DFT results

Si(100)-(2×1), with one OH and one H on each dimer, and every OH on the same side of the row versus amorphous HfO2 with 6.7 OH per nm², initial uptake of MoO2Cl2 with no inhibitor, precursor at 10 Pa | transition-state theory on optB88-vdW//r²SCAN+rVV10 (no better than guessing on published processes) (remark: r2SCAN+rVV10 missed its lab check on sticking probabilities; first steps on ideal surfaces, not a film's selectivity; one patch of a glass that a learned potential made; this approach missed its lab check on selectivity) | log10 of the uptake rate on hydroxylated Si over that on HfO2 (250 °C): -2.5 | log10 of the uptake rate on hydroxylated Si over that on HfO2 (400 °C): -3.0 | log10 of the uptake rate on hydroxylated Si over that on HfO2 (550 °C): -3.3